{"formula": "Y₄SbP₂Bi", "sg": "P4/mmm, #123", "xc": "DFT-r2SCAN", "density [g/cc]": 5.765, "mean nearest-neighbor separation [Å]": 2.997, "lattice constant a [Å]": 5.993, "unit cell dimension c [Å]": 6.001, "mean Sb–neighbor distance (6 nearest neighbors) [Å]": 2.998, "mean P–neighbor distance (6 nearest neighbors) [Å]": 2.998}
{"formula": "Sr₃Pt₄Zn₄", "sg": "Immm, #71", "case": "neutral Zn vacancy (V_Zn) (3-fold site), simulation box of 33 atoms", "xc": "DFT-r2SCAN", "average outward breathing displacement of the defect's nearest neighbours [Å]": 0.171, "maximum atomic displacement in the host lattice [Å]": 0.244}
{"formula": "Sr₂AuBi", "sg": "P4/mmm, #123", "case": "neutral Au vacancy (V_Au), 32-atom cell, chemical potentials of the pure elements", "xc": "PET-OMat-S (machine-learned potential)", "E_form [eV]": 1.06}
{"formula": "La₃Au₃As₂PH₃", "sg": "R3, #146", "xc": "DFT-PBEsol", "compression modulus [GPa]": 91}